Simulation summary

Compound & Symmetry & Case & Theory & Remark & Result \\
\hline
MgInAlSe4 & I-4 & +1% biaxial strain in the (110) plane & PBEsol & - & static permittivity 9.2 \\
lithium potassium tungstate (KLiWO$_4$) & #82 & - & PBEsol & - & elastic constant C33 19.40 GPa; elastic constant C44 10.35 GPa; Poisson's ratio (Hill average) 0.238; longitudinal speed of sound in a polycrystal 3.000 km/s; transverse speed of sound in a polycrystal 1.759 km/s; elastic Debye temperature 225.5 K \\
Nb$_5$Ir & #65 & - & MS1 & - & density of states within about 0.2 eV of the Fermi level 0.558 states/eV per atom \\
Hf$_2$TiZrN$_4$ & #10 & - & PBEsol & - & elastic Debye temperature 601.5 K \\
VSe2 & Pbca & on the lattice of HfSe2 & r²SCAN & without LO-TO splitting & top optical phonon 250 cm-1 \\
Ba$_3$MgO & #221 & +2% biaxial strain in the (001) plane, other dimensions held & SevenNet-0 (machine-learned potential) & - & lowest optical phonon at the zone centre (negative if imaginary) 51.22 cm⁻¹ \\
YAgSn$_2$S$_4$ & #10 & - & PBEsol & - & shear modulus (Hill average) 26.44 GPa; Young's modulus (Hill average) 70.44 GPa; Poisson's ratio (Hill average) 0.332; longitudinal speed of sound in a polycrystal 4.474 km/s; transverse speed of sound in a polycrystal 2.243 km/s \\
LaCuSnS3 & P21/m & - & PBEsol & - & volume 22.8 Å³/atom \\
Hf4GaSnN2 & P-6m2 & - & r2SCAN+SOC & - & density of states within about 0.2 eV of the Fermi level 0.378 states/eV per atom \\
AlScIn2N4 & P2/m & - & WC & doubtful: it includes the strain energy of another functional's geometry & energy of formation -0.67 eV/atom \\
Ba$_3$TaNbO$_8$ & #160 & - & MACE-MPA-0 (machine-learned potential) & - & volume 18.4 Å³/atom \\
VRuAgZn & #216 & - & optB88-vdW & - & net moment 0.29 μB/atom \\